Simulation summary

1. alpha-quartz SiO₂ in P3₂21, yttrium dopant on a silicon site (Y_Si), M_tot = 2 μ_B at q = +1, M_tot = 1 μ_B at q = 0: DD-r2SCAN (remark: it has rearranged away from the named sites; the same atoms are lower as another defect; such values missed their lab check) emission FWHM at 0 K for electron capture in charge state +1 0.63 eV, FWHM at 0 K of the luminescence from hole capture by a centre of charge 0 0.62 eV
2. monoclinic HfO2 in P21/c, In on Hf's site next to a vacancy of O, on the O site with 3 Hf neighbours at a mean 2.08 Å, net spin 1 μB at charge 0 and 0 μB at charge -1: r2SCAN (remark: one charge is never the lowest (negative U); one vibration describes it poorly; the host also self-traps holes; such values missed their lab check) FWHM at 0 K of the luminescence from hole capture by a centre of charge -1 0.45 eV